Computed values

Q: What does HSE06 give for SnGe5 in P63mc?
A: The theoretical energy of the lowest unoccupied state relative to the highest occupied state is 0.000 eV.

Task: estimate the HSE06 result for a F-on-O substitution (next to 1 Cr) in CrIn2TeO8 in Cmmm (on 1 of 16 sublattice sites).
Answer: theoretical energy of the lowest unoccupied state relative to the highest occupied state 2.026 eV, total spin moment m_s of the cell 5 μB and largest atomic spin magnetic moment 2.533 μB

Q: What does HSE06 give for substitutional Ag in diamond-cubic Ge in Fd-3m (on 1 of 32 sublattice sites) (remark: doubtful: a missing or small moment may come from starting with too little spin, or none)?
A: The theoretical energy of the lowest unoccupied state relative to the highest occupied state is 0.000 eV.

Task: estimate the r2SCAN+rVV10 result for a C-on-N substitution (site 2 of 4) in In2NP in P3m1 (on 1 of 12 sublattice sites).
Answer: theoretical energy of the lowest unoccupied state relative to the highest occupied state 0.000 eV

Task: estimate the r2SCAN+rVV10 result for Fe substituting for In (next to 4 Sb) in In5P2AsSb2 in F222 (1 in 15) (remark: doubtful: the moment doesn't fit the electron count, so bands are partly filled on this k-mesh).
Answer: theoretical energy of the lowest unoccupied state relative to the highest occupied state 0.000 eV

Task: estimate the HSE06+D3(BJ) result for an I-on-Te substitution (next to 3 Sb) in BiSb2Te3 in P-3m1 (on 1 of 18 sublattice sites).
Answer: theoretical energy of the lowest unoccupied state relative to the highest occupied state 0.000 eV

Task: estimate the PBEsol result for Al6Ga2B8CN15 in P1 (remark: doubtful).
Answer: theoretical energy of the lowest unoccupied state relative to the highest occupied state 0.000 eV

Task: estimate the LDA result for Ga3CuAs2Se2 in P-4m2.
Answer: theoretical energy of the lowest unoccupied state relative to the highest occupied state 0.000 eV

Task: estimate the r2SCAN+rVV10 result for a neutral vanadium-on-Ni antisite defect in VNi2PO7 in Cm (33-atom host supercell).
Answer: theoretical energy of the lowest unoccupied state relative to the highest occupied state 0.207 eV

Task: estimate the LDA result for a Pb-on-In substitution (site 2 of 7) in In7P6As in R3m (on 1 of 21 sublattice sites).
Answer: theoretical energy of the lowest unoccupied state relative to the highest occupied state 0.000 eV

Task: estimate the PBEsol result for a Fe-on-Cr substitution in Cr-Al compound CrAl in Fd-3m (on 1 of 16 sublattice sites) (remark: doubtful).
Answer: theoretical energy of the lowest unoccupied state relative to the highest occupied state 0.000 eV

Q: What does PBE0 give for a neutral Mg vacancy (next to 1 S and 3 Te) in Mg2Zn2S3Te in P3m1 (32-atom cell)?
A: The theoretical energy of the lowest unoccupied state relative to the highest occupied state is 0.000 eV.

Q: What does DD-RSH-CAM give for Li substituting for C in SiC2N4 in Pn-3m (1 in 16)?
A: The theoretical energy of the lowest unoccupied state relative to the highest occupied state is 2.404 eV, the total spin moment m_s of the cell is 3 μB and the largest atomic spin magnetic moment is 0.926 μB.

Q: What does HSE06 give for ScPdP (scandium palladium phosphide) in Pnma?
A: The theoretical energy of the lowest unoccupied state relative to the highest occupied state is 0.000 eV.

Task: estimate the HSE06 result for a neutral Cl-site vacancy (site 4 of 5) in Li4CuCl5 (lithium copper chloride) in R3m (40-atom host supercell).
Answer: theoretical energy of the lowest unoccupied state relative to the highest occupied state 1.146 eV, total spin moment m_s of the cell 1 μB and largest atomic spin magnetic moment 0.040 μB

Q: What does rVV10 give for an Al-on-Ga substitution (next to 1 Ga, 2 Se and 1 Te) in Ga3InTeSe3 in P1 (on 1 of 12 sublattice sites)?
A: The theoretical energy of the lowest unoccupied state relative to the highest occupied state is 0.125 eV.